Computed values

We ran HSE on P_{i} in 2H-MoS2 and found that its nearest-neighbor P-S distance (charge state 0) is 1.92 Å and its nearest-neighbor P-S distance (charge state -1) is 1.88 Å.